DFT results

Al3WY3Ge2 (P-62m, No. 189) by r2SCAN => states at the Fermi level per eV per atom of its element (Y 4d) 0.34, states at the Fermi level per eV per atom of its element (W 5d) 0.79, states at the Fermi level per eV per atom of its element (Al 3p) 0.19, states at the Fermi level per eV per atom of its element (Ge 4s) 0.017, states at the Fermi level per eV per atom of its element (Ge 4p) 0.14
Pt4Pd2Sb (P1, No. 1) by r2SCAN => states at the Fermi level per eV per atom of its element (Pd 4d) 0.66, states at the Fermi level per eV per atom of its element (Pt 5d) 0.89, states at the Fermi level per eV per atom of its element (Sb 5s) 0.13, states at the Fermi level per eV per atom of its element (Sb 5p) 0.24
Au6RhZr2 (C2/m, No. 12) by r2SCAN => states at the Fermi level per eV per atom of its element (Zr 4d) 0.68, states at the Fermi level per eV per atom of its element (Rh 4d) 0.34, states at the Fermi level per eV per atom of its element (Au 5d) 0.077
Pt2B (P21/c, No. 14) by r2SCAN => states at the Fermi level per eV per atom of its element (Pt 5d) 0.24, states at the Fermi level per eV per atom of its element (B 2p) 0.16
Pd4Zr3As4 (Pm, No. 6) by r2SCAN => states at the Fermi level per eV per atom of its element (Zr 4d) 0.20, states at the Fermi level per eV per atom of its element (Pd 4d) 0.068, states at the Fermi level per eV per atom of its element (As 4s) 0.004, states at the Fermi level per eV per atom of its element (As 4p) 0.067
Pd2Ni6N (Fm-3m, No. 225) by r2SCAN => states at the Fermi level per eV per atom of its element (Ni 3d) 1.40, states at the Fermi level per eV per atom of its element (Pd 4d) 0.65, states at the Fermi level per eV per atom of its element (N 2p) 0.52
VTa3Ge2C2 (P3m1, No. 156) by r2SCAN => states at the Fermi level per eV per atom of its element (Ta 5d) 0.42, states at the Fermi level per eV per atom of its element (V 3d) 0.81, states at the Fermi level per eV per atom of its element (Ge 4s) 0.028, states at the Fermi level per eV per atom of its element (Ge 4p) 0.22, states at the Fermi level per eV per atom of its element (C 2p) 0.085
IrFe4V (C2/m, No. 12) by r2SCAN => states at the Fermi level per eV per atom of its element (V 3d) 0.65, states at the Fermi level per eV per atom of its element (Fe 3d) 0.45, states at the Fermi level per eV per atom of its element (Ir 5d) 0.38
Au5Ge2 (C2/c, No. 15) by r2SCAN => states at the Fermi level per eV per atom of its element (Au 5d) 0.11, states at the Fermi level per eV per atom of its element (Ge 4s) 0.097, states at the Fermi level per eV per atom of its element (Ge 4p) 0.48
NiCoLa4 (P21/m, No. 11) by r2SCAN => states at the Fermi level per eV per atom of its element (La 5d) 0.83, states at the Fermi level per eV per atom of its element (La 4f) 0.086, states at the Fermi level per eV per atom of its element (Co 3d) 0.33, states at the Fermi level per eV per atom of its element (Ni 3d) 0.25
SnVHf10Sb4 (I422, No. 97) by r2SCAN => states at the Fermi level per eV per atom of its element (Hf 5d) 0.82, states at the Fermi level per eV per atom of its element (V 3d) 0.84, states at the Fermi level per eV per atom of its element (Sn 5s) 0.010, states at the Fermi level per eV per atom of its element (Sn 5p) 0.081, states at the Fermi level per eV per atom of its element (Sb 5s) 0.011, states at the Fermi level per eV per atom of its element (Sb 5p) 0.086
YSc3Au2 (Pmc21) by r2SCAN => states at the Fermi level per eV per atom of its element (Y 4d) 0.84, states at the Fermi level per eV per atom of its element (Sc 3d) 0.68, states at the Fermi level per eV per atom of its element (Au 5d) 0.052
Sn2CoLa5 (Pbam, No. 55) by r2SCAN => states at the Fermi level per eV per atom of its element (La 5d) 0.51, states at the Fermi level per eV per atom of its element (La 4f) 0.044, states at the Fermi level per eV per atom of its element (Co 3d) 0.18, states at the Fermi level per eV per atom of its element (Sn 5s) 0.004, states at the Fermi level per eV per atom of its element (Sn 5p) 0.11
copper indium sulfide (P3m1, No. 156) by r2SCAN => states at the Fermi level per eV per atom of its element (Cu 3d) 0.17, states at the Fermi level per eV per atom of its element (In 5s) 0.026, states at the Fermi level per eV per atom of its element (In 5p) 0.009, states at the Fermi level per eV per atom of its element (S 3p) 0.089
PdNbP (Pnma, No. 62) by r2SCAN => states at the Fermi level per eV per atom of its element (Nb 4d) 0.45, states at the Fermi level per eV per atom of its element (Pd 4d) 0.13, states at the Fermi level per eV per atom of its element (P 3p) 0.097
Pt2PdCa6 (Immm, No. 71) by r2SCAN => states at the Fermi level per eV per atom of its element (Ca 3d) 0.19, states at the Fermi level per eV per atom of its element (Pd 4d) 0.028, states at the Fermi level per eV per atom of its element (Pt 5d) 0.039